First-principles data

According to rev-vdW-DF2, the SiCl2CH3 adsorbate on the Ni/Si-terminated NiSi(111) facet (remark: this method missed its lab check) has a reaction energy of formation from gaseous CH4, SiH4, HCl and H2 of -2.63 eV.